compound	symmetry	case	theory	result
Mg₄Ti₅OsO₁₆	P1, #1	-	DFT (r2SCAN)	net moment 0.00 μB per atom
Hf4FeN2	Cmcm	-	DFT (r2SCAN)	shear modulus 127 GPa; Young's modulus 313 GPa
orthorhombic perovskite LaMnO₃	-	neutral V_{O} defect, in the oxygen-rich limit	DFT (r2SCAN)	defect formation energy 4.72 eV
ZrTi₄N₆	Cmcm, #63	temperature: 1600	PET-MAD, by classical dynamics	mean linear thermal expansion from 300 K to 1600 K in dynamics under a universal potential 10.7 10⁻⁶/K